crystal	system	method	remark	calculated bandgap shift upon doping, measured between the host-like band edges [eV]
GaP (F-43m) with Sc on 3.12% of the Ga sites (7.7×10²⁰ cm⁻³)	periodic array of neutral dopants, at the undoped r2SCAN lattice, no spin-orbit coupling	HSE06 on r2SCAN geometries	this method missed its lab check	-0.027
Zn2SnO4 (P4122) with 12.5% Mo substitution for Sn (1.5×10²¹ cm⁻³)	periodic neutral impurities, r2SCAN lattice of the undoped host, spin-orbit coupling neglected	DFT-r2SCAN	not checked against measurements; other states lie between the host-like edges	0.169
Si-doped InSb (F-43m, 4.5×10²⁰ cm⁻³, 3.12% of In sites substituted)	periodic dopant array, charge state q = 0, cell fixed to the undoped r2SCAN+rVV10 lattice, no SOC	DFT-r2SCAN	the same calculation in HSE06 missed its lab check; the doped cell's gap is inverted	-0.111
InSb (F-43m) with B on 3.12% of the In sites (4.5×10²⁰ cm⁻³)	periodic array of neutral dopants, at the undoped r2SCAN+rVV10 lattice, no spin-orbit coupling	LAK on r2SCAN geometries	the same calculation in HSE06 missed its lab check	-0.173
Hf-doped InAs (F-43m, 5.6×10²⁰ cm⁻³, 3.12% of In sites substituted)	periodic dopant array, charge state q = 0, cell fixed to the undoped r2SCAN+rVV10 lattice, no SOC	TASK on r2SCAN geometries	the same calculation in HSE06 missed its lab check; dopant states pin the Fermi level, so the carrier count is an estimate	0.180
Al-doped ZnTe (F-43m, 5.6×10²⁰ cm⁻³, 3.12% of Zn sites substituted)	periodic dopant array, charge state q = 0, cell fixed to the undoped r2SCAN+rVV10 lattice, no SOC	DFT-r2SCAN	the same calculation in HSE06 missed its lab check	-0.019
AlAs (F-43m) with C on 6.25% of the As sites (1.4×10²¹ cm⁻³)	periodic array of neutral dopants, at the undoped r2SCAN lattice, no spin-orbit coupling	DFT-r2SCAN	the same calculation in HSE06 missed its lab check	-0.096
Be-doped GaSb (F-43m, 5.5×10²⁰ cm⁻³, 3.12% of Ga sites substituted)	periodic dopant array, charge state q = 0, cell fixed to the undoped r2SCAN+rVV10 lattice, no SOC	LAK on r2SCAN geometries	the same calculation in HSE06 missed its lab check	0.025